Computed values

Al2Ga3InP2As4 (No. 1) was studied in hybrid DFT (HSE06), where its calculated VBM–CBM gap equals 1.87 eV.

Within HSEsol, AgPdLaCa (No. 38) is found to have a calculated VBM–CBM gap of 0.00 eV.

K2CaCl4 (C2/m) (+1% biaxial strain in the (010) plane) was studied in HSEsol, where its calculated VBM–CBM gap equals 6.30 eV.

Within hybrid DFT (HSE06), Al2CS (No. 115) (+6.75% shear, axes [001] and [110]) is found to have a calculated VBM–CBM gap of 0.97 eV.

Within HSE06+D3(BJ), SnTiS4 (No. 164) is found to have a calculated VBM–CBM gap of 1.22 eV.

Within hybrid DFT (HSE06), Ga3Cu2La (No. 191) ((10-10)-plane biaxial strain: +0.8%) is found to have a calculated VBM–CBM gap of 0.00 eV.

AlNiCoTi (No. 47) was studied in HISS, where its calculated VBM–CBM gap equals 0.00 eV.

AgCu3Br4 (No. 215) was studied in DFT (LDA) (remark: doubtful: the pseudopotential, basis or grid may have caused an error), where its calculated VBM–CBM gap equals 0.79 eV.